{"compound": "reaction Ti(CH3CH(CH3)O)2* → Ti(CH3CH(CH3)O)(CH3C(CH3)O)* + H* on Al-terminated Al3Ti(110)", "method": "RPBE//rev-vdW-DF2", "remark": "the barrier may be too low, as DFT didn't follow the whole path", "transition-state energy relative to the adsorbed reactant [eV]": 1.07}
{"compound": "hydrogen abstraction from N2H4* by hfac* yielding NH2NH* and Hhfac* on the (0001) face of ruthenium", "system": "Hhfac: hexafluoroacetylacetone (enol), hfac: hexafluoroacetylacetonate", "method": "harmonic transition-state theory on optB88-vdW//rev-vdW-DF2", "remark": "the same calculation in rev-vdW-DF2 missed its lab check on barriers", "log10 of the backward rate constant in site⁻¹ s⁻¹ at 300 °C and unit coverages": 9.0}
{"compound": "hydroxylated α-Al2O3(0001), with 15.3 bridging OH per nm²", "system": "recoil ejection of OH from the surface, 1.37 nm² cell, 0 K, initial velocity along the outward normal given to the whole OH unit, which is anchored by 2 O-Al bonds and whose O sits 0.86 Å below the top atom", "method": "RPBE on r2SCAN geometries", "remark": "not checked against measurements", "frozen-geometry removal energy E_rem of neutral OH [eV]": 5.89}
{"compound": "InP", "space_group": "F-43m, cubic", "system": "ordered alloy with Ga substituting for 1 of 4 In atoms, charge-neutral In3GaP4 cell with P-43m symmetry, sheared on the (111) plane in the [11-2] direction, remaining stresses relaxed to zero", "method": "r²SCAN", "strain energy at 42% shear strain [meV per atom]": 245.8, "strain energy at 45.5% shear strain [meV per atom]": 273.2}
{"compound": "gaseous SiBr(NMe2)", "system": "name: bromo(dimethylamido)silicon", "method": "ωB97M-V without VV10//ωB97X-D3(BJ)", "dipole moment μ [D]": 3.22}
{"compound": "alpha-MoSi2", "space_group": "I4/mmm, tetragonal", "method": "PBEsol", "remark": "not checked against measurements", "aa component of the squared intraband plasma frequency, (ħω_p,aa)² [eV²]": 4.95, "(ħω_p,c)² [eV²]": 7.73}
{"compound": "clean surface of amorphous InGaZnO4", "system": "etch step *Zn + *OH + HF(g) → *Zn-F + H2O(g) (HF turning OH into H2O, with its F going to Zn; once the site has reacted with 1 HF), periodic surface cell, 1.16 nm² in area", "method": "transition-state theory on HSE06-D3(BJ)//r2SCAN+rVV10", "remark": "not checked against measurements; a barrierless path may exist; one patch of a glass that a learned potential made; the products lie above the transition state; the saddle may be that of another motion", "log10 of the reaction rate per free site (s⁻¹) from the gas at 1 Torr and 25 °C": 0.9, "log10 of the reaction rate per free site (s⁻¹) from the gas at 1 Torr and 250 °C": 1.5, "log10 of the reaction rate per free site (s⁻¹) from the gas at 1 Torr and 600 °C": 1.9, "base-10 logarithm of the forward rate constant in s⁻¹ at 25 °C, with an intermediate as the initial state": 7.0, "base-10 logarithm of the forward rate constant in s⁻¹ at 250 °C, with an intermediate as the initial state": 9.4}
{"compound": "Ti(OMe)4 adsorbed on Si(100)-(2×1), with one Cl on each dimer atom", "system": "non-dissociative adsorption, θ = 0.85 nm⁻²", "method": "RPBE-D3//r2SCAN+rVV10", "remark": "not checked against measurements; counts from the monomer, though the vapour can be largely dimers; at best metastable, as a reacted form is lower in r2SCAN+rVV10", "E_ads (negative for stable adsorption) [eV]": -0.46}
{"compound": "an adatom of Ni on free-standing monolayer 1T-ZrS2", "method": "r2SCAN+rVV10", "lowest-energy charge state for a mid-gap Fermi level [e]": 0.00}
{"compound": "amorphous In2O3", "system": "In atom (bonded to 4 O; to 5 O without the defect; 2.92 Å from the defect) at interstitial H (charge -1; as H on metal; nearest metals In at 1.9 Å, In at 2.0 Å, In at 2.9 Å, In at 3.1 Å and In at 3.1 Å)", "method": "r²SCAN", "remark": "not checked against measurements; a learned potential made the glass; usually not the lowest form at this charge; without the cell's charged background, about 0.2 eV higher per unit of positive charge; with the core hole its sign may differ", "initial-state chemical shift of the In 1s binding energy from its mean in the defect-free film [eV]": -0.05, "initial-state ΔBE(In 1s) vs. the same atom without the defect [eV]": 0.21}
{"compound": "NbAl3", "space_group": "I4/mmm", "system": "(213) surface, outer planes as cut: Al/Al/Nb/Al at depths of 0.0/0.4/0.7/1.1 Å, axes: 3.8 × 3.8 × 8.6 Å", "method": "rev-vdW-DF2", "remark": "not checked against measurements", "electron work function [eV]": 4.3}
{"compound": "β-Si3N4", "space_group": "P63/m", "system": "Mg on Si's site, charge -1, spin 1/2, about Cs symmetry, nucleus: N with 2 Si at 1.74 Å and 1 Mg at 2.01 Å, with the most spin", "method": "PBEsol on HSE06 geometries", "¹⁴N Fermi contact hyperfine constant [MHz]": 13.5, "¹⁴N anisotropic hyperfine constant b (A∥ = a + 2b) [MHz]": 26.1, "¹⁴N nuclear quadrupole coupling constant [MHz]": 3.32, "atomic spin population (Voronoi partitioning) [electrons]": 0.543}
{"compound": "Pca21-phase ZrO2 doped with 12.5% Y and 6.25% Si (cation-site basis) and containing 3.12% compensating O vacancies (O-site basis)", "system": "stress-free, single Zr26Y4Si2O62 special quasirandom structure, collective polarization reversal through the nonpolar tetragonal intermediate", "method": "r2SCAN+rVV10", "remark": "not checked against measurements; the tetragonal structure is distorted; the reversed state isn't stable", "barrier to reach the tetragonal phase [meV per formula unit]": 0.9}
{"compound": "gas-phase reaction HfCl3(OMe) → HfCl3 + OMe", "method": "ωB97M(2)//PBE0-D3(BJ)", "remark": "not checked against measurements", "DH_298 (bond dissociation enthalpy) [kJ/mol]": 515.4}
{"compound": "zinc blende Al0.83Sc0.17N doped with 8.33% Y on the cation sites", "system": "fully relaxed Al36Sc8Y4N48 supercell, one special quasi-random structure", "method": "HSE06 on r2SCAN+rVV10 geometries", "remark": "this method missed its lab check", "calculated VBM–CBM gap (counting any defect levels) [eV]": 4.0}
{"compound": "an isolated pair of neutral O and Sb atoms", "system": "lowest electronic state found, spin-unrestricted", "method": "scalar-relativistic MP2", "remark": "unlike r2SCAN's", "net unpaired electron count at an internuclear distance of 1 Å": 1}
{"compound": "epsilon-Ti2N", "space_group": "P42/mnm, tetragonal", "system": "(001) surface orientation, [100] transport direction, no grain boundaries, purely diffuse surface scattering", "method": "r2SCAN + a Boltzmann size-effect model", "remark": "not checked against measurements; its bulk resistivity comes from a calculation that missed its lab check", "line resistivity at 295 K (5 nm CD, aspect ratio 1) [uOhm cm]": 79.1, "line resistivity at 295 K (10 nm CD, aspect ratio 1) [uOhm cm]": 57.6, "line resistivity at 295 K (20 nm CD, aspect ratio 1) [uOhm cm]": 47.0}
{"compound": "SiOCH model surface of methylated a-SiO2 (2.8 Si-CH3/nm², 1.4 OH/nm²)", "system": "reaction O-H* + Ru(PhEt)(Et-chd) → O-Ru(Et-chd)(PhEt·H)* (Ru(PhEt)(Et-chd) = (1-ethyl-1,4-cyclohexadiene)(ethylbenzene)ruthenium), supercell area 1.45 nm², p_gas = 10 Pa", "method": "transition-state theory on HSE06-D3(BJ)//r2SCAN+rVV10", "remark": "r2SCAN+rVV10 missed its lab check on sticking probabilities; a lower path may exist; one patch of a glass that a learned potential made; the product can fall back, so it assumes a further step that takes 1 s; the slab may have a lower form; with estimated vibrations", "log10(r_net / s⁻¹) per site at 150 °C, competing reactions neglected": -13.8, "log10(r_net / s⁻¹) per site at 250 °C, competing reactions neglected": -14.3, "log10(r_net / s⁻¹) per site at 350 °C, competing reactions neglected": -14.6, "log10(r_net / s⁻¹) per site at 450 °C, competing reactions neglected": -14.8}
{"compound": "amorphous In-Ga-O with In:Ga = 1:1", "system": "O atom (bonded to 1 In and 2 Ga; 2.99 Å from the defect) at an O vacancy holding one H (charge -1; as H on metal; the missing O was bonded to 1 In and 2 Ga; nearest metals Ga at 1.9 Å, Ga at 2.1 Å, In at 2.2 Å, In at 3.5 Å and Ga at 3.7 Å)", "method": "HSE06 on r2SCAN geometries", "remark": "such values missed their lab check; a learned potential made the glass; metals trap two of the electrons, and in HSE06 such forms are almost never as stable as charge +1", "C_Q (e²qQ/h) of ¹⁷O [MHz]": 5.17}
{"compound": "yttrium-doped wurtzite Al0.83Sc0.17N (12.5% of cation sites)", "system": "fully relaxed Al34Sc8Y6N48 supercell, one special quasi-random structure", "method": "r2SCAN+rVV10", "cell volume per cation [Å^3]": 23.49, "c-to-a ratio": 1.539, "average internal parameter u": 0.3936}
{"compound": "a shorted capacitor of polar (Pca21) Hf0.5Zr0.5O2 (001) between Mo(110) electrodes", "system": "8 cation planes thick, ordered alloy, bcc Mo strained to fit the film, abrupt single-domain model, polarization counted from cubic fluorite, with 1/2 O added and 1/2 H added for each outermost cation at its top interface, polarized toward the top interface", "method": "PBEsol on r2SCAN+rVV10 geometries", "remark": "not checked against measurements", "top-interface n-type SBH change from its stoichiometric value [eV]": 0.09}
{"compound": "antipolar Pbca phase of Hf0.5Zr0.5O2 with La substituted on 6.25% of the cation sites and 1.56% of the O sites vacant for charge compensation", "system": "ε_xx = ε_yy = +1% referred to the polar phase's (001) plane, this phase's own lowest-energy orientation, one SQS realization, Hf15Zr15La2O63", "method": "LDA", "remark": "not checked against measurements", "total energy difference with respect to the Pca2_1 ferroelectric film [meV per formula unit]": -13.8}
{"compound": "orthorhombic TiSi2", "space_group": "Cmcm, orthorhombic", "system": "Ti monovacancy", "method": "PBEsol + transition-state theory with r2SCAN vibrations", "remark": "the same calculation in r2SCAN missed its lab check on diffusion in compounds; a lower path may exist", "base-10 logarithm of the b-axis defect diffusivity in cm²/s at 300 °C": -56.7}
{"compound": "the aqueous equilibrium [Ru(H2O)6]²⁺ + C2H8N2 ⇌ [Ru(C2H8N2)(H2O)4]²⁺ + 2 H2O", "system": "ligand, in any protonation state: ethylenediamine", "method": "ωB97M-V/SMD//B3LYP-D4 with 12 explicit outer waters plus a DLPNO-CCSD(T) correction found without them", "remark": "the same calculation in ωB97M-V/SMD missed its lab check; the method's mean absolute error on like measurements is 2.3 log units; a structure keeps a stray imaginary mode", "log₁₀ K_bind (25 °C)": 20.7}
{"compound": "amorphous In-Ga-Zn oxide (In:Ga:Zn = 3:1:2)", "system": "O atom (bonded to 1 In and 2 Ga; 2.80 Å from the defect) at interstitial H (charge -1; as H on metal; nearest metals Ga at 1.8 Å, In at 1.8 Å, Zn at 2.9 Å, In at 3.0 Å and In at 3.3 Å)", "method": "r²SCAN", "remark": "such values missed their lab check; a learned potential made the glass; usually not the lowest form at this charge", "C_Q (e²qQ/h) of ¹⁷O [MHz]": 5.19, "quadrupolar asymmetry": 0.68}
{"compound": "Ge-alloyed polar Pca2₁ Hf0.5Zr0.5O2 with Ge on 6.25% of cation sites", "system": "ε_xx = ε_yy = +2% referred to the polar phase's (001) plane, this phase's own lowest-energy orientation, one SQS realization, Hf15Zr15Ge2O64", "method": "r2SCAN+rVV10", "mean net Bader charge of Ge [e]": 2.52, "mean net Bader charge of Hf [e]": 2.73, "mean net Bader charge of Zr [e]": 2.69, "mean net Bader charge of O [e]": -1.35}
{"compound": "B1-phase ZnO with Sc occupying 4.17% of the cation sites and 2.08% of the cation sites vacant for charge compensation", "system": "fully relaxed Zn45Sc2O48 supercell, one special quasi-random structure", "method": "HSE06 on r2SCAN+rVV10 geometries", "remark": "this method missed its lab check", "calculated VBM–CBM gap (counting any defect levels) [eV]": 2.9}
{"compound": "O vacancy with added S near the amorphous HfO2/amorphous In3GaZn2O8 interface", "system": "at a depth of 0.1 Å in amorphous HfO2 from interface 1", "method": "HSE06", "remark": "one site in one model; a lower structure may be missing; includes a wider rearrangement of the stack; not checked against measurements", "passivation reaction energy (negative if exothermic) exchanging atoms with orthorhombic S8 (Fermi level at mid-gap of amorphous In3GaZn2O8) [eV]": 0.92, "passivation reaction energy (negative if exothermic) from H2S, releasing H2, Fermi level at mid-gap of amorphous In3GaZn2O8 [eV]": 1.34}
{"compound": "gaseous IrClBr", "system": "name: bromochloroiridium", "method": "ωB97M-V//ωB97X-D3(BJ)", "remark": "a ground state's spin is unsure", "energy change on structural relaxation of the cation after vertical ionization [eV]": -0.02}
{"compound": "Ti-doped Pbcn Hf0.5Zr0.5O2 (6.25 cat.% Ti)", "system": "ε_xx = ε_yy = -2% referred to the polar phase's (001) plane, this phase's own lowest-energy orientation, one SQS realization, Hf15Zr15Ti2O64", "method": "r2SCAN+rVV10", "remark": "not checked against measurements", "shortest cell edge in the pseudocubic setting [Å]": 4.918, "intermediate pseudocubic lattice constant [Å]": 5.138, "long-axis lattice parameter of the pseudocubic cell [Å]": 5.688}
{"compound": "the aqueous cleavage of the Si-O bond of Si(OH)2-O in the ring Si(OH)2O(SiH2O)2 (a cluster model of strained SiO2) by OH⁻", "system": "3 further explicit waters, etchant at 1 mol/L, associative path", "method": "r2SCAN-D4/SMD//B3LYP-D4", "remark": "this method missed its lab check", "G(reactant complex) − G(separated reactants) at 25 °C [kJ/mol]": -22.2, "Gibbs energy change at 25 °C on going from the separated reactants to transition state 1 (Si-O formation accompanied by 2 H transfers) [kJ/mol]": 33.4, "Gibbs energy of the addition intermediate at 25 °C measured from the isolated reactants [kJ/mol]": 1.2, "ΔG(isolated reactants → transition state 2) for cleavage of the Si–O bond at 25 °C [kJ/mol]": 13.0, "Gibbs free energy change from the separated reactants to the product complex at 25 °C [kJ/mol]": -38.7}
{"compound": "trigonal V2N", "space_group": "P-31m, trigonal", "system": "W solute, chemical-potential range limited by precipitation of the pure elements or by vacancies forming spontaneously, without other compounds as competing phases", "method": "PBEsol on r2SCAN geometries", "remark": "the same calculation in r2SCAN missed its lab check; this route is in doubt", "activation energy for V-vacancy-mediated diffusion at equilibrium under V-rich conditions, referenced to the most stable site [eV]": 6.16, "equilibrium activation energy for diffusion by the V vacancy mechanism, relative to its most stable site (N-rich limit) [eV]": 4.47}